According to PBEsol on HSE06 geometries, the S-Zn pair (S_Si–Zn_Si) in diamond cubic silicon (charge +1, spin 1/2, about Cs symmetry, nucleus: Si with 4 Si at 2.36 to 2.37 Å, 3.83 Å from the atom with the most spin, mean of 2 alike) (remark: probably depends on the cell's size) has a Voronoi atomic spin population ρ of 0.023 electrons.

At the PBEsol on HSE06 geometries level, the P-Si pair (P_In–Si_In) in zinc-blende indium phosphide (charge +2, spin 1/2, about Cs symmetry, nucleus: Si with 4 P at 2.28 to 2.30 Å, part of the defect, 2.28 Å from the atom with the most spin) shows a Voronoi atomic spin population ρ of 0.045 electrons.

At the r2SCAN on HSE06 geometries level, Si on Hf's site next to interstitial H in HfZrO4 [Pc] (polar orthorhombic phase, Hf and Zr in alternate (001) planes, charge 0, spin 1/2, about C1 symmetry, nucleus: Si with 3 O at 1.64 to 1.66 Å, part of the defect and with the most spin) (remark: this charge is never the stable one) shows a Voronoi atomic spin population ρ of 0.388 electrons.

According to DD-PBE0 on HSE06 geometries, the Cl-F pair (Cl_O–F_O) in monoclinic zirconia [P2_1/c] (charge -1, spin 1/2, on the O site with 3 Zr at a mean 2.09 Å and the O site with 3 Zr at a mean 2.09 Å, about C1 symmetry, nucleus: Zr with 7 O at 2.06 to 2.29 Å, 3.26 Å from the atom with the most spin) (remark: this charge is never the stable one) has a Voronoi atomic spin population ρ of 0.082 electrons.

At the r2SCAN on HSE06 geometries level, the As-Mg pair (As_Si–Mg_Si) in 4H-silicon carbide (4H polytype, charge 0, spin 1/2, on the quasi-cubic site of Si and the quasi-cubic site of Si, about C1 symmetry, nucleus: C with 4 Si at 1.88 to 1.90 Å, 2.87 Å from the atom with the most spin, the higher in isotropic coupling's size of 2 such) shows a Voronoi atomic spin population ρ of 0.060 electrons.

At the r2SCAN on HSE06 geometries level, Cr incorporated on the La sublattice in hexagonal lanthanum oxide [P-3m1] (charge -2, spin 5/2, about C1 symmetry, nucleus: Cr with 2 O at 2.03 Å, part of the defect and with the most spin) (remark: this charge is never the stable one; the ground state is unsure) shows a Voronoi atomic spin population ρ of 4.380 electrons.

At the hybrid DFT (HSE06) level, Sc on Hf's site next to Si on Hf's site in monoclinic HfO2 [P21/c] (charge 0, spin 1/2, about C1 symmetry, nucleus: Hf with 7 O at 2.02 to 2.33 Å, 3.54 Å from the atom with the most spin) (remark: a lower, rearranged state exists) shows a Voronoi atomic spin population ρ of -0.001 electrons and an atomic d spin population ρ_d (PAW sphere) of -0.001 electrons.

According to PBEsol on HSE06 geometries, the S-Zr pair (S_N–Zr_Al) in wurtzite aluminum nitride [P6_3mc] (charge +1, spin 1/2, about Cs symmetry, nucleus: Al with 4 N at 1.86 to 1.90 Å, 3.23 Å from the atom with the most spin, mean of 2 alike) has a Voronoi atomic spin population ρ of 0.007 electrons.

According to DD-PBE0 on HSE06 geometries, the Al-B pair (Al_Si–B_Si) in sinoite (disilicon dinitride oxide) (charge -1, spin 1/2, about C1 symmetry, nucleus: Al with 1 O at 1.71 Å and 3 N at 1.80 to 1.90 Å, part of the defect, 1.9 Å from the atom with the most spin) has a Voronoi atomic spin population ρ of 0.001 electrons.

According to PBEsol on HSE06 geometries, the Mg-S pair (Mg_C–S_C) in diamond (carbon) (charge -1, spin 1/2, about Cs symmetry, nucleus: S with 3 C at 1.71 to 1.84 Å and 1 Mg at 2.12 Å, part of the defect and with the most spin) (remark: this charge is never the stable one; probably depends on the cell's size) has a Voronoi atomic spin population ρ of 0.170 electrons.

According to PBEsol on HSE06 geometries, Tc on Si's site in beta-Si3N4 [P63/m] (charge +1, spin 1, about Cs symmetry, nucleus: Si with 4 N at 1.71 to 1.75 Å, 2.95 Å from the atom with the most spin) has a Voronoi atomic spin population ρ of 0.011 electrons.

At the r2SCAN on HSE06 geometries level, Pt on Ge's site in diamond-cubic Ge [Fd-3m] (at the measured lattice, charge +1, spin 1/2, about C3v symmetry, nucleus: Ge with 4 Ge at 2.45 to 2.46 Å, 6.21 Å from the atom with the most spin, mean of 3 alike) (remark: sensitive to the k-mesh) shows a Voronoi atomic spin population ρ of 0.020 electrons.

According to DD-PBE0 on HSE06 geometries, the B-vacancy pair (B_Ga–V_Ga) in ZB gallium arsenide (charge -2, spin 1/2, about Cs symmetry, nucleus: Ga with 4 As at 2.45 to 2.49 Å, 5.76 Å from the atom with the most spin) has a Voronoi atomic spin population ρ of 0.017 electrons.

At the r2SCAN on HSE06 geometries level, the Al-Ti pair (Al_Mg–Ti_Mg) in rock-salt magnesium oxide (charge 0, spin 3/2, about C2v symmetry, nucleus: Ti with 6 O at 2.23 to 2.24 Å, part of the defect and with the most spin) shows a Voronoi atomic spin population ρ of 2.152 electrons.

At the DD-PBE0 on HSE06 geometries level, the Al-Sn pair (Al_Si–Sn_Si) in alpha-quartz silica (charge +1, spin 1, about C1 symmetry, nucleus: Sn with 4 O at 1.87 to 2.05 Å, part of the defect, 2.05 Å from the atom with the most spin) (remark: HSE06, which gave the structure, may spread the hole too far) shows a Voronoi atomic spin population ρ of -0.006 electrons.

At the DD-PBE0 on HSE06 geometries level, Al incorporated on the Y sublattice in bixbyite yttrium oxide (charge +1, spin 1/2, on the Y site with 6 O at a mean 2.28 Å, about C1 symmetry, nucleus: Y with 6 O at 2.23 to 2.39 Å, 2.23 Å from the atom with the most spin) shows a Voronoi atomic spin population ρ of -0.014 electrons.

At the r2SCAN on HSE06 geometries level, Nb on Sn's site next to a vacancy of Sn in rutile SnO2 [P42/mnm] (charge -2, spin 1/2, about C1 symmetry, nucleus: Sn with 6 O at 2.06 to 2.07 Å, 3.56 Å from the atom with the most spin) shows a Voronoi atomic spin population ρ of -0.001 electrons.

According to DD-PBE0 on HSE06 geometries, Fe incorporated on the Si sublattice in zinc-blende SiGe (an ordered alloy, charge 0, spin 2, about C3v symmetry, nucleus: Si with 4 Ge at 2.39 to 2.40 Å, 7.86 Å from the atom with the most spin, mean of 6 alike) has a Voronoi atomic spin population ρ of 0.009 electrons.

According to hybrid DFT (HSE06), the vacancy-H pair (V_P–H_i) in zinc-blende gallium phosphide (charge +1, spin 1/2, about Cs symmetry, nucleus: Ga with 4 P at 2.36 Å, 3.86 Å from the atom with the most spin) (remark: this charge is never the stable one) has a Voronoi atomic spin population ρ of 0.021 electrons, a spin-up minus spin-down s occupation in the atom's PAW sphere of 0.006 electrons, a p-orbital spin population in the atom's PAW sphere of 0.010 electrons and an atomic d spin population ρ_d (PAW sphere) of 0.004 electrons.

According to PBEsol on HSE06 geometries, Pd on Ti's site in rutile TiO2 [P42/mnm] (charge -2, spin 1, about D2h symmetry, nucleus: Ti with 6 O at 1.86 to 2.01 Å, 2.93 Å from the atom with the most spin, mean of 2 alike) has a Voronoi atomic spin population ρ of 0.005 electrons.

At the DD-PBE0 on HSE06 geometries level, vanadium incorporated on the Hf sublattice in zircon-type hafnium silicate (charge -2, spin 3/2, about C2v symmetry, nucleus: Si with 4 O at 1.61 to 1.63 Å, 2.73 Å from the atom with the most spin) shows a Voronoi atomic spin population ρ of 0.001 electrons.

According to PBEsol on HSE06 geometries, the C-F pair (C_O–F_O) in α-alumina (charge +1, spin 1, about C1 symmetry, nucleus: Al with 5 O at 1.82 to 2.09 Å and 1 C at 2.10 Å, 2.1 Å from the atom with the most spin) (remark: the ground state is unsure) has a Voronoi atomic spin population ρ of 0.052 electrons.